Crystal & Case & Functional & Remark & Ga 1s binding energy shift in the initial-state approximation, relative to the Ga mean in the pristine film [eV] & Ga 1s binding energy shift in the initial-state approximation, relative to the same atom without the defect [eV] \\
\hline
amorphous mixed oxide of indium, gallium and zinc in the atomic proportions 4:1:1 & Ga atom (neighbours O at 1.80, 1.83, 1.84 and 1.96 Å; nearest metal In at 3.06 Å; 2.61 Å from the defect) at an O vacancy (charge +2; the missing O was bonded to 2 In and 1 Ga; nearest metals In at 2.5 Å, Ga at 2.6 Å, In at 2.6 Å, In at 3.2 Å and In at 3.5 Å) & r²SCAN & not checked against measurements; a learned potential made the glass; without the cell's charged background, about 0.2 eV higher per unit of positive charge; with the core hole its sign may differ & 0.31 & 0.52 \\